DFT results

r2SCANh gives Nb substituting for Ti (11-fold site) in HfTi3O8 [Cm] (16.7% Nb) (remark: doubtful) a net μ_spin per cell of 0.250 Bohr magnetons and a largest on-site spin moment of 0.197 Bohr magnetons.

r²SCAN gives the (010) surface of GeSiN2O [Cm] (7.5 Å film) (remark: doubtful: it includes the strain energy of another functional's geometry) a surface formation energy of 2.09 J/m^2.

GGA-PBE gives a neutral P-site vacancy (V_P) in tetragonal Mg4PbP2As2 [P4/mmm] (36-atom simulation cell) (remark: doubtful: the cells may differ in a second way, such as a distortion that only some of them made, so their differences needn't come from the stated change) a density of states within about 0.4 eV of the Fermi energy of 0.249 states/eV per atom.

GGA-PBEsol gives tetragonal TiRuNiGa [P4mm] an a of 3.062 angstrom, a lattice constant c of 5.630 angstrom, a mass density of 8.724 g/cm3, a mean nearest-neighbor separation of 2.551 angstrom and a shortest interatomic distance of 2.532 angstrom.

GGA-PBEsol predicts that the (110) cubic AuAgIn surface [F-43m] (film thickness 9.0 Å) has a density of states within about 0.2 eV of the Fermi energy of 0.445 states/eV per atom.

r²SCAN predicts that CuGaS2 [P4/mmm] has an a of 3.559 angstrom and a lattice constant c of 4.946 angstrom.

r2SCAN+D3(BJ) predicts that tetragonal In2AsBi [P4mm] has an a of 4.669 angstrom, a lattice constant c of 5.064 angstrom, a mass density of 7.726 g/cm3, a mean nearest-neighbor separation of 2.870 angstrom and an avg. interlayer spacing of 5.064 angstrom.

GGA-PBE gives cubic Y3ScCu4 [Im-3m] a density of states within about 0.4 eV of the Fermi energy of 0.770 states/eV per atom.